First-principles data

a single Cu adatom on W(110) with Ta in a quarter of its top layer by r²SCAN+rVV10 (remark: the added element's arrangement is assumed) => distance to the nearest W atom (at the easiest hop's saddle) 2.44 Å, height above the clean surface's outermost atom (at the easiest hop's saddle) 2.01 Å, Bader charge (at the easiest hop's saddle) -0.23 e, magnitude of its Hirshfeld spin moment (at the easiest hop's saddle) 0.00 μB